{"compound": "γ′-Cu3Al", "system": "Zn at the Al position (Zn_{Al}), doped with 12.5% zinc", "method": "DFT (PBE)", "DOS near EF (about ±0.4 eV) [states/eV per atom]": 0.317}
{"compound": "ordered HfTe1.5Se0.5", "space_group": "P3m1", "method": "PBE+D3(BJ)", "DOS near EF (about ±0.4 eV) [states/eV per atom]": 0.263}
{"compound": "SrCuP", "space_group": "P63/mmc", "method": "DFT (PBE)", "DOS near EF (about ±0.4 eV) [states/eV per atom]": 0.137}
{"compound": "NbVMo2S8", "space_group": "P-6m2", "method": "vdW-DF2", "DOS near EF (about ±0.4 eV) [states/eV per atom]": 0.314, "spin polarisation near the Fermi level [%]": -17.00, "largest single-site spin moment (m_max) [μB]": 1.006}
{"compound": "HfWTi2O8", "space_group": "Cmm2", "system": "Mo substituting for Ti (site 2 of 2), 1 in 4", "method": "DFT (PBE)", "DOS near EF (about ±0.4 eV) [states/eV per atom]": 0.372, "spin polarisation near the Fermi level [%]": 15.54}
{"compound": "NbW3S8", "space_group": "Pmm2", "method": "GFN1-xTB (tight binding)", "DOS near EF (about ±0.4 eV) [states/eV per atom]": 0.309}
{"compound": "WSiGe", "space_group": "Pmmn", "method": "r2SCAN meta-GGA", "DOS near EF (about ±0.4 eV) [states/eV per atom]": 0.159}
{"compound": "Co", "space_group": "Fd-3m", "method": "DFT (PBEsol)", "DOS near EF (about ±0.4 eV) [states/eV per atom]": 1.231, "spin polarisation near the Fermi level [%]": -65.74, "largest single-site spin moment (m_max) [μB]": 1.774, "experimental value": "Co (P63/mmc): ordered moment 1.72 μB (for Co, 0 K, neutron diffraction)"}
{"compound": "ordered In0.4Ga0.6Sb", "space_group": "Cm", "method": "WC", "DOS near EF (about ±0.4 eV) [states/eV per atom]": 0.055}
{"compound": "ordered Hf0.6Zr0.4N", "space_group": "Immm", "method": "rev-vdW-DF2", "DOS near EF (about ±0.4 eV) [states/eV per atom]": 0.298}
{"compound": "ZrTi2SnTe8", "space_group": "P2/m", "system": "Al at the Sn position (Al_{Sn}), 1/4 substitution", "method": "DFT (PBE)", "DOS near EF (about ±0.4 eV) [states/eV per atom]": 0.482}
{"compound": "B2 RuAl", "system": "Si at the Al position (Si_{Al}), 1/16 substitution", "method": "revTPSS", "DOS near EF (about ±0.4 eV) [states/eV per atom]": 0.692}
{"compound": "cubic Nb3Sn", "system": "neutral Sn antisite on the Nb site (Sn_{Nb}), 32-atom supercell", "method": "DFT (PBEsol)", "DOS near EF (about ±0.4 eV) [states/eV per atom]": 0.921}
{"compound": "Si3CGe2", "space_group": "Cm", "system": "P substituting for C (site 1 of 2), 1 in 6", "method": "DFT (PBE)", "DOS near EF (about ±0.4 eV) [states/eV per atom]": 0.140}
{"compound": "Hf4Ni4AlSn", "space_group": "P4/m", "method": "DFT (PBE)", "DOS near EF (about ±0.4 eV) [states/eV per atom]": 0.555}
{"compound": "Ti5NbN6", "space_group": "P-3m1", "system": "C at the N position (C_{N}) (site 2 of 3), doped with 16.7% carbon", "method": "TPSS", "DOS near EF (about ±0.4 eV) [states/eV per atom]": 0.387}
{"compound": "Hf6AlSiC4", "space_group": "P-6m2", "system": "neutral Si self-interstitial (Si_{i}), 36-atom supercell", "method": "DFT (PBEsol)", "DOS near EF (about ±0.4 eV) [states/eV per atom]": 0.251}
{"compound": "PtHgIn", "space_group": "P3m1", "method": "DFT (PBEsol)", "DOS near EF (about ±0.4 eV) [states/eV per atom]": 0.376}
{"compound": "Ta2W3Ge5Si5", "space_group": "Cm", "system": "neutral Si-site vacancy (V_{Si}) (next to 1 Ge, 4 Si, 4 Ta and 1 W), 45-atom supercell", "method": "DFT (PBE)", "DOS near EF (about ±0.4 eV) [states/eV per atom]": 0.302}
{"compound": "Mo3NbS8", "space_group": "P-6m2", "system": "P substituting for S (site 4 of 4), 12.5% P", "method": "GFN1-xTB (tight binding)", "DOS near EF (about ±0.4 eV) [states/eV per atom]": 0.547}
{"compound": "Al", "space_group": "Fm-3m", "system": "neutral Al vacancy, 27-atom cell", "method": "r2SCAN meta-GGA", "remark": "doubtful: the k-mesh, or the interpolation on it, may be too coarse", "DOS near EF (about ±0.4 eV) [states/eV per atom]": 0.337}
{"compound": "TaNb2N3", "space_group": "Amm2", "system": "W at the Ta position (W_{Ta}), doped with 11.1% tungsten", "method": "DFT (PBE)", "DOS near EF (about ±0.4 eV) [states/eV per atom]": 0.084}
{"compound": "PdAs2", "space_group": "Pa-3", "system": "neutral Pd self-interstitial (Pd_{i}), 24-atom supercell", "method": "DFT (PBE)", "DOS near EF (about ±0.4 eV) [states/eV per atom]": 0.355}
{"compound": "LiAl", "space_group": "I41/amd", "system": "Au substituting for Li, under -0.75% of biaxial strain in the (001) plane, 1 in 16", "method": "DFT (PBEsol)", "DOS near EF (about ±0.4 eV) [states/eV per atom]": 0.185}
{"compound": "MoPt2Si3", "space_group": "Pmc21", "system": "neutral Si self-interstitial (Si_{i}), 24-atom supercell", "method": "DFT (PBE)", "DOS near EF (about ±0.4 eV) [states/eV per atom]": 0.346}
{"compound": "hcp Cd", "system": "(10-10) facet, 5.1 Å thick film", "method": "DFT (PBEsol)", "DOS near EF (about ±0.4 eV) [states/eV per atom]": 0.387}
{"compound": "Mo6InAs", "space_group": "Pm-3", "method": "DFT-LDA", "DOS near EF (about ±0.4 eV) [states/eV per atom]": 0.517}
{"compound": "Zr2CS MAX phase", "space_group": "P63/mmc", "method": "DFT-LDA", "DOS near EF (about ±0.4 eV) [states/eV per atom]": 0.236}
{"compound": "CoNiSi4", "space_group": "R-3m", "method": "WC", "DOS near EF (about ±0.4 eV) [states/eV per atom]": 0.192}
{"compound": "Pd5InAs", "space_group": "P4/mmm", "method": "DFT (PBEsol)", "DOS near EF (about ±0.4 eV) [states/eV per atom]": 0.214}
{"compound": "Nb3Rh", "space_group": "Pm-3n", "system": "neutral Rh-on-Nb antisite, 32-atom cell", "method": "DFT (PBE)", "DOS near EF (about ±0.4 eV) [states/eV per atom]": 0.953}
{"compound": "Pt3Zn3Al2", "space_group": "Pm", "system": "Pb at the Al position (Pb_{Al}) (12-fold site), 1/8 substitution", "method": "r2SCAN meta-GGA", "DOS near EF (about ±0.4 eV) [states/eV per atom]": 0.277}